DFT results

DFT-PBE run on RbLuTiO₄ (P2₁/m, no. 11) finished: formation energy from the elements = -2.89 eV atom⁻¹
DFT-r2SCAN run on CaYMnGe₂ (Cmcm, no. 63) finished: formation energy ΔE_cp relative to the most competing phases = 47 meV per atom
r²SCAN+U run on tungsten(IV) fluoride (WF₄) (I4/mmm, no. 139) finished: magnetic moment per atom = 0.00 Bohr magnetons per atom
DFT-r2SCAN run on CsCuZnS₂ (Cmme, no. 67) finished: mean atomic volume = 24.8 A^3/atom